Q: What does DFT-HSE06 give for the (001) surface of Pd7ZnSb2As2 in I4/mmm (14.9 Å film)?
A: The theoretical band gap is 0.00 eV.

Q: What does DFT-PBEsol give for γ′-TiNi3?
A: The theoretical band gap is 0.00 eV.

Task: estimate the r2SCAN+D3(BJ)+SOC result for a (11-20)-oriented surface of rhombohedral BaRhPd2Ga4 in R-3m, rhombohedral (10.6 Å slab).
Answer: theoretical band gap 0.00 eV

Task: estimate the DFT-PBEsol result for a (11-20)-oriented surface of rhombohedral MgYAu4Zn2 in R-3m, rhombohedral (11.2 Å slab).
Answer: theoretical band gap 0.00 eV

Q: What does HSEsol give for cubic Y3ScRh4Te4 in P-43m, cubic?
A: The theoretical band gap is 0.95 eV.

Q: What does PBEsol+D3(BJ) give for tetragonal Mg2LaZn4 in I4/mmm, tetragonal?
A: The theoretical band gap is 0.00 eV.

Task: estimate the DFT-r2SCAN result for a (11-20)-oriented surface of trigonal Th2N2S in P-3m1, trigonal (12.0 Å slab).
Answer: theoretical band gap 1.80 eV

Task: estimate the DFT-HSE06 result for a (100)-oriented surface of tetragonal PtZn3 in I4/mmm, tetragonal (7.6 Å slab).
Answer: theoretical band gap 0.00 eV

Task: estimate the HSEsol result for a (100)-oriented surface of orthorhombic ordered In0.6Al0.4Sb in Imm2, orthorhombic (4.5 Å slab).
Answer: theoretical band gap 1.78 eV

Q: What does rev-vdW-DF2 give for a (110)-oriented film of PtAg (film thickness ~8 Å, {100}-oriented with respect to the parent cubic axes)?
A: The theoretical band gap is 0.00 eV.

Q: What does DFT-HSE06 give for tetragonal Sc5Ag4In in P4/mmm, tetragonal?
A: The theoretical band gap is 0.00 eV.

Task: estimate the DFT-r2SCAN result for a (10-11)-oriented surface of rhombohedral Y2Pd4Sn in R-3m, rhombohedral (3.9 Å slab).
Answer: theoretical band gap 0.00 eV